Within PET-OMat-S (machine-learned potential), CoNiGeSi (space group P4mm, tetragonal) is found to have an E$_f$ of -0.28 eV/atom.
The (11-20) face of InAlAsSb (space group R3m, rhombohedral) (film 5.8 angstroms in thickness) was studied in PET-OMAD-S (machine-learned potential) (remark: doubtful: the cell's symmetry or starting geometry may have kept it from a lower structure), where its specific surface energy equals 0.51 J/m2.
The (11-20) face of Ni$_2$GaAl$_2$ (space group P3m1, trigonal) (film 4.0 angstroms in thickness) was studied in PBEsol, where its specific surface energy equals 1.76 J/m2.
a (0 1 0)-oriented Al₂GaInP₄ surface (space group Cm, no. 8) (9.8 Å film) was studied in vdW-DF-cx, where its ionization potential equals 5.36 eV.
Within PBEsol, a substitutional Ga impurity at the Ge site in GeSSe (space group C2, monoclinic) (1 in every 12 substituted) (remark: doubtful: the moment doesn't fit the electron count, so bands are partly filled on this k-mesh) is found to have a calculated largest energy gap near the Fermi level of 1.470 eV and a calculated energy gap between occupied and unoccupied states of 0.000 eV.
In$_4$Al$_4$AsP$_3$Bi$_4$ (space group Imm2, orthorhombic) was studied in PET-OMat-S (machine-learned potential), where its cell volume per atom equals 29.9 Å³ per atom.
A neutral Zr vacancy in zinc zirconate (space group R3c, rhombohedral) (40-atom simulation cell) was studied in LDA, where its cell spin magnetic moment equals 0.000 μB and its highest spin moment of any atom equals 0.000 μB.
Within PBEsol, the (100) face of ZrTi$_4$N$_5$ (space group C2/m, monoclinic) (film 8.8 angstroms in thickness) is found to have a density of states within about 0.2 eV of the Fermi energy of 0.427 states/eV per atom.